At the vdW-DF-cx level, a neutral Cs vacancy in CsBiNb2O7 in Pmc21 (44-atom cell) shows a net spin moment of the cell of 0.982 μB and a largest spin moment on one atom of 0.145 μB.